K2TeS3 in Cc, on the lattice of Ag2TeS3
functional: PBEsol
average distance from each atom to its closest neighbor: 2.518 Å
average nearest-neighbor distance at the 4-coordinate K site: 2.787 Å

In$_{2}$GaBP$_{4}$ in Pm
functional: PET-OMat-S (machine-learned potential)
formation energy per atom: -0.15 eV per atom

perovskite YGaO3 in Pnma
functional: MACE-MPA-0+D3(BJ) (machine-learned potential)
shear modulus (VRH average): 86.34 GPa
VRH Young's modulus: 224.7 GPa
Poisson's ratio (Hill): 0.301
polycrystalline longitudinal sound velocity: 7.028 km/s
transverse sound velocity v$_{t}$ of the polycrystalline aggregate: 3.749 km/s
Debye temperature Θ$_{D}$ from the average sound velocity: 557.8 K

ZrNi2Al in P63/mmc
functional: vdW-DF3-opt1
DOS within ~0.2 eV of E$_{F}$: 0.707 states/eV per atom

YCrSi in P4/nmm
functional: LDA
remark: not the ground state; doubtful: it includes the strain energy of another functional's geometry
formation energy per atom: -0.41 eV per atom

TaN in I4$_{1}$md, +1.6% (001) biaxial strain
functional: HSEsol
calculated minimum direct band gap: 1.210 eV

Cu$_{5}$Zn in P4/mmm
functional: PBEsol+SOC
DOS within ~0.2 eV of E$_{F}$: 0.301 states/eV per atom

Mg6CdZnTe8 in P4/mmm
functional: r2SCAN
volume per atom: 26.3 Å³/atom